When carbon dioxide phase III is calculated with MACE-MPA-0+D3(BJ) (machine-learned potential), the relative total energy (Pa-3 phase taken as zero) is 5.35 meV atom⁻¹.